Simulation summary

Hf2SnSiO8 (Pmm2) | vdW-DF-cx (remark: doubtful: the cell and its end members may not have kept one structure) | mixing energy relative to HfSiO<sub>4</sub> and HfSnO<sub>4</sub> in the Pmma structure 2.843 meV per atom